DFT results

## adsorbate-free Mo(110) against non-crystalline Si3N4 with 4.3 NH2 and 4.3 NH per square nanometre, initial uptake of Mo(C6H6)2 after the inhibitor acetylacetone (enol) (100 Pa; a layer with a one-molecule gap in each cell wherever it stays), 10 Pa precursor partial pressure
transition-state theory on optB88-vdW//r2SCAN+rVV10 (no better than guessing on published processes) results
remark: r2SCAN+rVV10 missed its lab check on sticking probabilities; first steps on ideal surfaces, not a film's selectivity; one patch of a glass that a learned potential made; the slab has a lower form; this approach missed its lab check on selectivity; uptake on Mo(110) is rough; uptake on Si3N4 may be too low
log10 of the uptake rate ratio of Mo(110) to Si3N4 at 150 °C: -12.2
log10 of the uptake rate ratio of Mo(110) to Si3N4 at 250 °C: -10.0
log10 of the uptake rate ratio of Mo(110) to Si3N4 at 350 °C: -8.4